Compound  Symmetry  Theory  Volume per atom [Å³/atom]
Mg2NbAg3  P4/mmm  r²SCAN+SOC  17.7